Computed values

DFT (PBEsol) predicts that Hf3HgB4Bi (No. 156) has an enthalpy of formation of -0.7 eV per atom.